Computed values

the aqueous cleavage of the Si-O bond of SiF3-OSi(OH)3 (a cluster model of SiO2) by HF2⁻, 6 further explicit waters, etchant at 1 mol/L, associative path | ωB97M-V/SMD//B3LYP-D4 (remark: this method missed its lab check; the change with temperature is unreliable) | Gibbs free energy of activation ΔG‡ at 80 °C for the greatest climb from the reactants or any previously reached minimum (whether or not on the path): 29.5 kJ/mol | log₁₀(k_TST/s⁻¹) per bond (80 °C, [etchant] = 1 M): 8.5
hydroxylated Y2O3 (bixbyite) (111), 3.1 bridging OH/nm^2, reaction O-H* + WF6 → O-WF5* + HF (first ligand exchange), A = 1.94 nm² per surface cell | RPBE//r2SCAN+rVV10 (remark: r2SCAN+rVV10 missed its lab check on barriers; a higher saddle may lie on the way; other bonds change too) | transition-state energy relative to the separated reactants: 0.17 eV | reverse barrier from the adsorbed products: 1.67 eV
amorphous In-Zn oxide (In:Zn = 2:1), O atom (bonded to 3 In and 1 Zn; 3.96 Å from the defect) at two interstitial H from a split H2 (charge 0; as one H on metal and a hydroxyl; the metals nearest to either H are Zn at 1.6 Å, Zn at 2.4 Å, In at 2.5 Å, Zn at 2.6 Å and In at 2.7 Å) | LAK on r2SCAN geometries (remark: such values missed their lab check; a learned potential made the glass) | ¹⁷O quadrupolar coupling constant C_Q: -2.05 MHz
Cu3Pt (Pm-3m), cleavage along the (100) plane, L12, cleavage-plane spacing 1.84 Å, Cu+Pt-terminated on one side and Cu-terminated on the other | r2SCAN+rVV10 on r2SCAN geometries (remark: not checked against measurements) | ideal work of separation to form two surfaces relaxed with (1×1) periodicity: 4.44 J m-2 | ideal work of separation W_sep to create two unrelaxed surfaces: 4.48 J m-2 | maximum traction under rigid separation (estimated at the r2SCAN peak-traction opening): 28.1 GPa
4H-SiC/SiO2 heterostructure formed on the polar faces, added Sb atom (bonded to 3 C at 2.14 to 2.19 Å; 0.3 Å into the 4H-SiC from the interface at the Si face (0001) of 4H-SiC) at a Si dangling bond (backed by three C) with Sb in place of the Si (charge 0; 0.3 Å into the 4H-SiC from the interface at the Si face (0001) of 4H-SiC) in a stack | PBEsol ΔSCF on HSE06 geometries (remark: atoms' shifts narrowly missed their lab check; one small model of the interface) | difference of the Sb 3d binding energy from that of gaseous SbH3 (the solid's counted from the valence band maximum of 4H-SiC, and the gas's from the vacuum level): -7.90 eV
a free-standing (0001) film of 7 cation layers cut from α (corundum, R-3c) Al2O3, indexed on a 4.8 × 4.8 × 13.0 Å cell, 2×2 cell, bare, doped with 1 Sc for Al per 78 Å² cell, dopants in the middle layers | r2SCAN+rVV10 (remark: not checked against measurements; the k-mesh can miss a band edge) | E_vac − E_VBM at the surface with the higher E_vac: 6.68 eV | ionization energy of the surface with the lower vacuum level: 6.53 eV | electron affinity of the surface with the higher vacuum level: 1.38 eV | electron affinity (EA) on the lower-vacuum-level side: 1.23 eV | calculated band gap (counting any surface states): 5.30 eV
interstitial oxygen near the interface between amorphous ZrO2 and the underlying amorphous Al2O3, 5.1 Å inside a-Al2O3 from interface 2, coordinated by 2 O (q = +2) or 3 Al (q = -2) | HISS (remark: one site in one model; the defect moves or rebonds away from this site; not converged with the cell's size; the same calculation in HSE06 missed its lab check) | effective correlation energy U_eff at charge state -1: -0.68 eV
anatase TiO2 with 1 Y for Ti and 1 V for Ti in 16 formula units, lowest arrangement found, stress-free, space group P1, the ideal anatase cell's axes a ≤ b, single domain at 0 K and fixed strain | r2SCAN+rVV10 with PBEsol's Born charges and ε∞ (remark: this method missed its lab check; the cell is polar, so this may be a frozen ferroelectric's response) | directionally averaged static relative permittivity εr: 43.7 | static k-value in the a direction: 46.2 | b-axis static dielectric constant: 56.4 | zero-frequency relative permittivity for E ∥ c: 28.5
zinc blende aluminum antimonide, H_Sb center, charge-neutral defect, H relaxed from the lattice site to an interstitial-like position next to a vacancy | PBEsol (partly with r2SCAN force constants) + T-matrix and Boltzmann transport (remark: the same calculation in r2SCAN missed its lab check; rough, as an atom is too loosely held to be harmonic) | defect concentration for a 10% reduction in lattice thermal conductivity at 300 K: 4.3e+17 per cm³ | defect concentration for a 50% reduction in lattice thermal conductivity at 300 K: 9.4e+18 per cm³
am-Ga2O3, O atom (bonded to 3 Ga; 2.87 Å from the defect) at an O vacancy holding two H (charge 0; as two H on metals; the missing O was bonded to 3 Ga; nearest metals Ga at 1.7 Å, Ga at 2.1 Å, Ga at 2.9 Å, Ga at 3.2 Å and Ga at 3.5 Å) | HSE06 on r2SCAN geometries (remark: such values missed their lab check; a learned potential made the glass) | ¹⁷O quadrupolar coupling constant C_Q: 6.52 MHz
scandium trialuminide (Pm-3m), L1₂ structure, superimposed hydrostatic pressure of 8 GPa, [100] tension, other stresses relaxed, stress and strain relative to the pressurized cell | r²SCAN (remark: not checked against measurements; in r2SCAN an instability sets in before the peak) | ideal strength in tension (first peak of the true stress vs. strain curve): 26.9 GPa | engineering tensile strain at peak stress: 30 %
ZrSiO4 (I41/amd), N on O's site, charge +2, spin 1/2, about C1 symmetry, nucleus: N with 1 O at 1.40 Å, 1 Si at 1.83 Å and 1 Zr at 2.21 Å, part of the defect and with the most spin | PBEsol on HSE06 geometries (remark: a lower, rearranged state exists) | ¹⁴N Fermi contact hyperfine constant: 24.3 MHz | ¹⁴N dipolar HFCC A_dip (A∥ = A_iso + 2A_dip): 36.4 MHz | ¹⁴N quadrupole coupling constant e²qQ/h: -5.84 MHz | spin density integrated over the atom's Voronoi cell: 0.696 electrons